Computed values

Calculations on the reaction NH3(g) → NH2* + H* (dissociative adsorption; NH2 goes to the In atom and H to the As atom) at two bonded surface atoms (bare In and bare As) on clean (110)-oriented InAs surface (1.57 nm² cell) with r2SCAN+rVV10 yield a transition-state interatomic distance of the N–In bond made in the reaction of 2.10 Å, a transition-state interatomic distance of the H–As bond made in the reaction of 1.65 Å, a R(N-H) in the transition-state geometry, bond broken of 1.65 Å and a lower bound on the imaginary vibrational wavenumber of the transition state of 557 cm⁻¹.